Calculations on scandium aluminate [P21/m, monoclinic] with GAM yield an electron effective mass of 3.53 m_e.